Calculated properties

When CsFe(SO4)2 in P-3 is calculated with r²SCAN+U, the largest spin moment within a sphere is 4.08 μB. We ran r2SCAN on Mo2Cr3B2 in C2/m and found that its largest spin moment within a sphere is 1.40 μB. When double perovskite Ca2FeTaO6 is calculated with r²SCAN+U, the largest spin moment within a sphere is 4.03 μB and the best other order less best altermagnet is -12 meV per magnetic atom. When La3FeWO6S3 in P63/m is calculated with r2SCAN, the largest spin moment within a sphere is 3.61 μB, the mean spin splitting in the top 1 eV of filled states is 0.008 eV and the mean spin splitting in the bottom 1 eV of empty states is 0.006 eV. When FeRhGe in P4/nmm is calculated with r2SCAN, the largest spin moment within a sphere is 2.83 μB. We ran r²SCAN+U on NaCrVO5 in C2/c and found that its largest spin moment within a sphere is 1.76 μB and its best other order less best altermagnet is -216 meV per magnetic atom. When Ti2Cr2AlC3 MAX phase is calculated with r2SCAN, the largest spin moment within a sphere is 1.75 μB and the best other order less best altermagnet is -65 meV per magnetic atom. We ran r²SCAN+U+rVV10 on Ba2CoCl6 in P2_1/c and found that its largest spin moment within a sphere is 2.66 μB, its mean spin splitting in the top 1 eV of filled states is 0.012 eV, its mean spin splitting in the bottom 1 eV of empty states is 0.006 eV and its best other order less best altermagnet is -0.1 meV per magnetic atom. We ran r2SCAN on CrRh2Cu in Pmmm and found that its largest spin moment within a sphere is 2.58 μB. When Am2OCl8 in Immm is calculated with r²SCAN+rVV10, the largest spin moment within a sphere is 4.30 μB. When CeNiNpS4 in P2_1/m is calculated with r2SCAN, the largest spin moment within a sphere is 3.48 μB. When Hf5Mn4Ga in P4/mmm is calculated with r2SCAN, the largest spin moment within a sphere is 3.06 μB. We ran r2SCAN on V5Ir4Pt in P4/mmm and found that its largest spin moment within a sphere is 0.68 μB. We ran r2SCAN on BaCoRhAs2 in I-4m2 and found that its largest spin moment within a sphere is 1.46 μB. We ran r²SCAN+U on La5Mo2O12 in P1 and found that its largest spin moment within a sphere is 1.04 μB. We ran r²SCAN+U on Sr5Ti4MoO15 in Cmmm and found that its largest spin moment within a sphere is 1.03 μB. When Zr3V2Ga3 in P6_3/mcm is calculated with r2SCAN, the largest spin moment within a sphere is 1.68 μB and the best other order less best altermagnet is -33 meV per magnetic atom. When VMoSb4 in Cm is calculated with r2SCAN, the largest spin moment within a sphere is 1.26 μB. When Ag3CdF6 in P2_1/c is calculated with r2SCAN, the largest spin moment within a sphere is 0.51 μB and the best other order less best altermagnet is -5.0 meV per magnetic atom. We ran r2SCAN on Ti6WIn in R-3m and found that its largest spin moment within a sphere is 1.25 μB. We ran r²SCAN+U+rVV10 on TlVAsI6 in P312 and found that its largest spin moment within a sphere is 2.66 μB. We ran r2SCAN on MgHfCo2 in P4/mmm and found that its largest spin moment within a sphere is 1.26 μB. When Ti3CuZn2 in P4/mmm is calculated with r2SCAN, the largest spin moment within a sphere is 0.78 μB. When EuZrSe3 in Pnma is calculated with r2SCAN, the largest spin moment within a sphere is 6.81 μB and the best other order less best altermagnet is -0.7 meV per magnetic atom. We ran r²SCAN+U+rVV10 on ScVCl6 in C2/c and found that its largest spin moment within a sphere is 1.75 μB. When Co3Ge2 in P-6m2 is calculated with r2SCAN, the largest spin moment within a sphere is 1.58 μB. When CsFeCr2O8 in C2/m is calculated with r²SCAN+U, the largest spin moment within a sphere is 3.99 μB. When Y2FeAuC in P4/mmm is calculated with r2SCAN, the largest spin moment within a sphere is 2.04 μB. We ran r²SCAN+U on BeMnSi2O6 in C2/c and found that its largest spin moment within a sphere is 4.20 μB. When CoPt6Ge in Fmmm is calculated with r2SCAN, the largest spin moment within a sphere is 2.09 μB. We ran r2SCAN on Cu3Ti(PO4)4 in Pm and found that its largest spin moment within a sphere is 0.63 μB. We ran r2SCAN on CrPt2Cu in Pmmm and found that its largest spin moment within a sphere is 2.93 μB.